Q: What does HSE give for vanadium incorporated on the boron sublattice in c-BN (charge +1, spin 1/2, about D2d symmetry, nucleus: B with 4 N at 1.56 to 1.57 Å, 3.62 Å from the atom with the most spin, mean of 2 alike)?
A: The quadrupole coupling eQVzz/h of ¹¹B is -0.13 MHz and the net spin on the atom (in its Voronoi cell) is 0.000 electrons.